Simulation summary

## Ir<sub>7</sub>CoGe<sub>8</sub> (R3, No. 146)
SevenNet-0 (machine-learned potential) results
energy of formation: -0.28 eV per atom

## Cu2PSe4 (I-42m)
optB86b-vdW results
density of states within about 0.2 eV of the Fermi level: 0.836 states/eV per atom

## IrFeCaP<sub>2</sub> (I-4m2, No. 119)
PBEsol results
volume: 14.7 Å³ per atom

## Al<sub>7</sub>Cu<sub>2</sub>Co<sub>5</sub> (P4/mmm, No. 123)
HSEsol results
density of states within about 0.4 eV of the Fermi level: 0.234 states/eV per atom
shear modulus (Hill average): 123.0 GPa
Young's modulus (Hill average): 301.6 GPa
elastic constant C11: 343.2 GPa
elastic constant C12: 109.8 GPa
elastic constant C13: 124.1 GPa

## Ti2Se3 (P-31c)
r2SCAN results
lattice constant a: 6.261 Å
lattice constant c: 11.98 Å

## Cd<sub>3</sub>Mg<sub>2</sub>S<sub>3</sub>Te<sub>2</sub> (Cm, No. 8), neutral S-site vacancy (site 1 of 3), 30-site supercell, all Δμ = 0 relative to the elemental phases
r2SCAN results
defect formation energy: 4.76 eV

## PtRh<sub>2</sub>Sc (P4/mmm, No. 123)
r2SCAN results
density of states within about 0.4 eV of the Fermi level: 0.802 states/eV per atom

## SnCuCa (P4/nmm, No. 129), Co substitutional on Cu, 1/8 substitution
PBEsol results
substitution energy: 0.50 eV

## AlGa<sub>3</sub>N<sub>2</sub>P<sub>2</sub> (P3m1, No. 156), Se substitutional on N (next to 1 Al and 3 Ga), 1/8 substitution
LDA results
remark: doubtful: it includes the strain energy of another functional's geometry
substitution energy: 0.78 eV

## Zn<sub>18</sub>Mg<sub>3</sub>S<sub>9</sub>P<sub>2</sub>Te<sub>10</sub> (Cm, No. 8), well-separated dopants
HSE06 results
theoretical widest gap near the Fermi level: 1.713 eV
theoretical gap between filled and empty levels: 0.000 eV

## beta-Ge<sub>3</sub>N<sub>4</sub> (P6<sub>3</sub>/m, No. 176), Au substitutional on Ge, 1/18 substitution
LDA results
remark: doubtful: it includes the strain energy of another functional's geometry
substitution energy: 6.95 eV

## BaNi3 (P63/mmc)
PET-OMat-S (machine-learned potential) results
elastic constant C44: 10.44 GPa
Poisson's ratio (Hill average): 0.314

## KNa3OBr2 (Immm)
PBEsol results
mean distance from Na to its nearest neighbour: 2.261 Å

## Ag<sub>2</sub>TeCl<sub>6</sub> (R-3, No. 148), nanosheet, 1 monolayer
PBEsol+D3(BJ) results
ionization potential: 6.76 eV

## RuCoZr<sub>2</sub>Si<sub>2</sub> (C2/m, No. 12)
r²SCAN+rVV10 results
volume: 15.3 Å³ per atom

## Cu<sub>2</sub>Ca<sub>3</sub> (P4/mbm, No. 127)
rev-vdW-DF2 results
density of states within about 0.4 eV of the Fermi level: 0.674 states/eV per atom

## MnKCl<sub>3</sub> (P2<sub>1</sub>/m, No. 11), neutral K-site vacancy, 30-site supercell, all Δμ = 0 relative to the elemental phases
r2SCAN results
remark: not the ground state
defect formation energy: 4.64 eV

## BiSrO<sub>3</sub>(11-20) slab (R-3, No. 148), 12.2 Å thin film
PBEsol results
ionization potential: 5.12 eV

## FeBi<sub>2</sub>TiO<sub>6</sub> (R3, No. 146), neutral Bi-site vacancy (site 1 of 2), simulation box of 30 atoms
r2SCAN results
net spin moment of the cell: 15 μB
largest spin moment on one atom: 4.014 μB

## CuRuY (C2/m, No. 12), Ti substitutional on Y, 1/12 substitution
BEEF-vdW results
density of states within about 0.4 eV of the Fermi level: 0.731 states/eV per atom

## HfY<sub>4</sub>N<sub>5</sub> (I4/m, No. 87), S substitutional on N (next to 2 Hf and 4 Y), 1/15 substitution
BEEF-vdW results
substitution energy: 0.70 eV

## ScHf4Zn5 (P4/mmm), (110) surface, 9.2 Å film
HISS results
remark: doubtful: it includes the strain energy of another functional's geometry
surface energy: 1.89 J/m²

## CrGeO<sub>4</sub> (I4<sub>1</sub>md, No. 109)
HSE06 results
remark: doubtful
theoretical band gap: 1.25 eV

## Sr<sub>2</sub>Sb<sub>2</sub>O<sub>7</sub> (Imma, No. 74)
HISS results
theoretical widest gap near the Fermi level: 4.389 eV
theoretical gap between filled and empty levels: 4.389 eV
lab value: band gap = 4.0 eV (weberite)

## SnNi<sub>5</sub>(100) slab (Cmmm, No. 65), 3.7 Å thin film
HSE06 results
density of states within about 0.2 eV of the Fermi level: 0.262 states/eV per atom
spin polarisation near the Fermi level: 32.04 %
largest spin moment on one atom: 1.001 μB

## AlTa<sub>4</sub>S<sub>8</sub> (F-43m, No. 216)
r2SCAN results
lattice constant a: 9.976 Å

## Ga3PAs2, (010) film, about 10 Å thick ({10-10} on the underlying hexagonal axes), with Bi for the outermost As
PBEsol+D3(BJ) results
theoretical band gap: 0.00 eV

## Pt<sub>3</sub>IrB<sub>8</sub> (Fmm2, No. 42)
PBEsol results
energy of formation: 0.09 eV per atom

## HfAs (Cmcm, No. 63)
HSE06 results
theoretical band gap: 0.00 eV

## Ag<sub>4</sub>HfMg<sub>5</sub> (P4/mmm, No. 123)
PBEsol results
bulk modulus: 74 GPa

## Zn3Se2Te (C222), neutral Se vacancy (site 1 of 3), 24-atom cell, from the pure elements
r2SCAN results
defect formation energy: 3.77 eV

## Cu<sub>4</sub>TiHf<sub>2</sub>Si<sub>4</sub> (C2/m, No. 12), neutral Cu-on-Si antisite defect (next to 2 Cu, 4 Hf, 1 Si and 2 Ti), simulation box of 33 atoms
r2SCAN results
mean outward shift of the defect site's first shell of neighbours: -0.002 Å
largest shift of a host atom: 0.081 Å